Q: What does DFT-HSE06 give for tetragonal ordered AlSb₀.₅As₀.₅ (P4̄m2) (remark: doubtful: it includes the strain energy of another functional's geometry)?
A: The energy of mixing from AlAs and AlSb in the F-43m structure is 36.74 meV/atom.